Computed values

LaInGeN2O2 (P3m1, trigonal) was studied in DFT-PBEsol, where its hole effective mass m_h* harmonically averaged over directions equals 1.424 m_e.
Within DFT-r2SCAN, KO2I (C2/c) (remark: doubtful) is found to have a hole effective mass m_h* harmonically averaged over directions of 5.634 m_e.
Within AM05, TlZn2I5 (C2) (remark: doubtful) is found to have a hole effective mass m_h* harmonically averaged over directions of 1.240 m_e.
Within TASK, GaAl2N3 (Imm2, orthorhombic) (remark: doubtful) is found to have a hole effective mass m_h* harmonically averaged over directions of 0.642 m_e.
Within optPBE-vdW, HfZr2S5Te (P1, triclinic) is found to have a hole effective mass m_h* harmonically averaged over directions of 0.364 m_e.
Within DFT-r2SCAN, ordered Mg0.5Cd0.25Zn0.25S (P3m1, trigonal) (ε_biax = +2.4% in the (0001) plane, all other strains zero) is found to have a hole effective mass m_h* harmonically averaged over directions of 0.711 m_e, an energy relative to the unstrained structure of 10.87 meV/atom and a mean in-plane stress (negative in compression) of 3.198 GPa.
Within DFT-PBEsol, CdSiP2 chalcopyrite is found to have a hole effective mass m_h* harmonically averaged over directions of 0.263 m_e. In the lab, CdSiP2 (I-42d) shows a hole mass of 0.7 m_e (chalcopyrite).
Within DFT-PBEsol, AuZrPO5 (C2/c, monoclinic) (at the lattice parameters of AgZrPO5) is found to have a hole effective mass m_h* harmonically averaged over directions of 2.851 m_e.
SiI3At (Pmn21) (at 4 GPa) was studied in rev-vdW-DF2, where its hole effective mass m_h* harmonically averaged over directions equals 0.656 m_e.
COSe (R3m) (on the lattice of COS) was studied in TASK, where its hole effective mass m_h* harmonically averaged over directions equals 2.745 m_e.
Within DFT (LDA), C13H10N4O5 (C2, monoclinic) (remark: doubtful) is found to have a hole effective mass m_h* harmonically averaged over directions of 3.507 m_e.
Rb2LiAuH6 (I4/mmm) (-0.5% uniaxial strain along [100]) was studied in DFT-PBEsol (remark: doubtful), where its hole effective mass m_h* harmonically averaged over directions equals 0.765 m_e.